amorphous InGaZnO4 of low density (5.24 g/cm³), Ga atom (bonded to 4 O at 1.81 to 1.99 Å), defect-free, quenched sample 6
functional: r²SCAN with semicore states
remark: such values missed their lab check; a learned potential made the glass
quadrupole coupling C_Q of ⁷¹Ga: 26.6 MHz